DFT results

[GGA-PBEsol] O-deficient, Mn-doped monoclinic HfO2 (P21/c), 6.25% of cation sites holding Mn and 3.12% of O sites empty for charge neutrality, fully relaxed, single Hf30Mn2O62 SQS (remark: not checked against measurements): shortest edge length of the pseudo-cubic unit cell = 5.106 Å, median of the three pseudocubic lattice parameters = 5.151 Å, longest pseudocubic lattice parameter = 5.280 Å
[PBEsol ΔSCF on r2SCAN+rVV10 geometries] (101) face of alpha-cristobalite SiO2 carrying 4.9 hydroxyls per square nanometre as single silanols, O atom (in C9H17HfN2O3; bonded to 2 O) of the adsorbed product of the step O-Hf(C5H5)(NMe2)2* + O3 → O-Hf(NMe2)2(C5H5O3)* (earlier: HfCp(NMe2)3 binds at O-H and loses NMe2 as HNMe2), θ = 0.61 nm⁻² (remark: not checked against measurements; the product may have lower forms; less sure, as electrons probably drifted into a level that the hole pulls down): core-level O 1s binding-energy shift (relative to O bonded to 2 O in gaseous O3) = -7.29 eV